Simulation summary

With PBEsol, we obtain for Li₂ClF (space group P4/mmm, No. 123) (remark: doubtful) a harmonic average of the effective mass of holes over crystal directions of 0.934 mₑ.

With AM05, we obtain for Co₅Cu₃ (space group P6̄m2, No. 187) (-2.4% biaxial strain in the (0001) plane) a magnetization M of 1.00 μB per atom.

With r2SCAN, we obtain for Mg₂Zn₅O₇ (space group R3m, No. 160) (at 12 GPa) a volume change of -6.875 %.

Calculations on AlWN₂ (space group P6̄m2, No. 187) with PBEsol yield a D(E) averaged from about 0.4 eV below to about 0.4 eV above EF of 0.344 states/eV per atom.